## Si(100) (2×1) reconstructed surface with every dimer atom capped by one H, reaction Mo(C6H6)2 → Mo(C6H6)* + C6H6, 1.18 nm² cell, gas at 10 Pa
transition-state theory on HSE06-D3(BJ)//r²SCAN+rVV10 results
remark: r2SCAN+rVV10 missed its lab check on sticking probabilities; a lower path may exist; a structure isn't fully relaxed; other bonds change too; the saddle covers only part of the step
log10 of the probability of reaction per gas-surface collision at 250 °C: -14.6

## InGaZnO4 with an amorphous structure, Ga atom (with a share of the trapped electrons; neighbours O at 1.88, 1.91 and 2.15 Å; nearest metal Zn at 2.43 Å; 2.56 Å from the defect) at interstitial H (charge -1; as a hydroxyl; nearest metals In at 2.5 Å, Ga at 2.6 Å, Ga at 2.7 Å, In at 2.8 Å and Ga at 2.9 Å)
DFT-r2SCAN results
remark: such values missed their lab check; a learned potential made the glass; metals trap two of the electrons, and in HSE06 such forms are almost never as stable as charge +1; the sign means little, as η is near 1
NQCC C_Q for Ga-71: 35.2 MHz
quadrupolar asymmetry: 0.99